Formula & Case & Functional & Remark & Energy change on adsorption of the intact molecule (negative if bound) [eV] \\
\hline
TiN(111), with a full layer of NH in the places of the next N & bis(ethylcyclopentadienyl)ruthenium adsorbed, 0.93 nm² cell & rev-vdW-DF2//r2SCAN+rVV10 & not checked against measurements & -0.88 \\